Calculated properties

When Mg2Ti6Zn (I4/mmm) is calculated with r2SCAN+rVV10, the ΔH_f is -0.02 eV per atom. We ran PBEsol+DMFT at 600 K with U = 9 eV and no U on the anions on FeO (iron(II) oxide) (I-4m2) (u: 9.0, double counting: following, bands: pbesol, kelvin: 600, wavelength: 633) and found that its PM-phase bandgap E_g in the DMFT calculation of optical spectra is 0.3 eV, its DMFT-calculated reflectivity R at λ = 633 nm is 11 %, its DMFT absorption coefficient at 633 nm is 2.6 per μm, its optical absorption edge of the insulator at α = 5 μm⁻¹ from dynamical mean-field theory is 2.8 eV and its solar-weighted absorptance of the 200-nm-thick insulator film from dynamical mean-field theory is 34 %. When CuPt3BS5 (P2221) is calculated with DFT (r2SCAN), the bulk modulus is 136 GPa. When Ga3Mo4Se11 (P321) is calculated with r2SCAN+rVV10, the net spin moment is 0.00 μB per atom. When NaLiBe2As2 (P4/nmm) (temperature: 300) is calculated with Boltzmann equation in PET-MAD, on a structure that the potential relaxed and DFT didn't, the MLIP-BTE fraction of phonon thermal conductivity arising from intermode tunneling at 300 K is 3.32 %, the 4-phonon scattering normalised by total scattering for heat-transporting modes at 300 K (phonon Boltzmann equation, MLFF) is 9.7 %, the cutoff MFP giving half of the total lattice thermal conductivity at 300 K by the BTE with a machine-learned force field is 15.3 nm, the lattice thermal conductivity along the a axis at 300 K from the Boltzmann transport equation with a machine learning interatomic potential is 8.41 W/(m·K), the κ_ph,b (300 K, MLIP + BTE) is 8.41 W/(m·K) and the lattice thermal conductivity κ_L in the c direction at 300 K from the phonon BTE with a machine learning interatomic potential is 2.11 W/(m·K). When InWO4 (Pnma) (start: r²SCAN) is calculated with GW (G0W0 from r2SCAN), the theoretical energy gap is 5.29 eV. When LiDy2Rh (Fm-3m) is calculated with DFT-PBEsol, the density is 8.91 g/cm3 and the electronic density of states at the Fermi level N(E_F) is 0.47 per eV per atom. We ran AMSET without the carriers' screening of phonons (r2SCAN's bands fitted to HSE06's, with spin-orbit coupling) on Li2Cu7NbV2Te12 (Cmm2) (temperature: 600, bands: hse06, carriers: holes, doping: 19) and found that its AMSET-predicted Seebeck coefficient α at n_h = 10¹⁹ cm⁻³ and T = 600 K is 387 uV/K, its AMSET-calculated p-type power factor maximized over carrier concentration at 600 K is 17.5 μW/(cm K²), its (S²σ)_max for hole doping along the highest-PF axis (AMSET, T = 600 K) is 26.5 μW/(cm K²), its AMSET peak σS² along the most favorable axis divided by σS² along the least favorable axis at equal p-type doping and 600 K is 144.4 and its maximum p-type thermoelectric figure of merit at 600 K (assumed κ_L) is 0.75. We ran r2SCAN+rVV10 on AgTe5 (Cmcm) and found that its density is 7.00 g/cm3, its formation energy ΔE_cp relative to the most competing phases is 21 meV atom⁻¹, its cohesive energy is 2.59 eV per atom and its electronic density of states at the Fermi level N(E_F) is 0.53 per eV per atom. As measured, Sb (R-3m) has a bulk modulus of 38.3 GPa (298 K). We ran r2SCAN+rVV10 on rhombohedral Sb (R-3m) and found that its bulk modulus is 40 GPa. When Ta9Ir8AuGa2Ge7 (I-4m2) (temperature: 300) is calculated with Boltzmann equation in r2SCAN, the average lattice thermal conductivity at 300 K (r2SCAN) is 23.0 W/(m·K) and the average phonon broadening relative to mode frequency at 300 K from the BTE with the r2SCAN functional is 0.24 %. In experiments on Na2UF6 (α, disordered fluorite type, Fm-3m), the density is 5.08 g/cm³ (X-ray density, X-ray diffraction). We ran r2SCAN+U on Na2UF6 (P-3) and found that its density is 5.75 g/cm3 and its formation energy ΔE_cp relative to the most competing phases is -26 meV atom⁻¹. We ran DFT (r2SCAN) on the (10-12) face of TaNbC2 (P6_3/mmc) and found that its E_vac − E_F is 4.64 eV. When Pd3ThSe4 (Pm-3n) is calculated with DFT (r2SCAN), the ΔH_f is -0.94 eV per atom. When LuHfVB6 (Pbam) is calculated with hybrid DFT (HSE06), the theoretical energy gap is 0.00 eV. We ran HSE06+D3 on In2TeS4 (I4/m) and found that its ΔH_f is -0.46 eV per atom.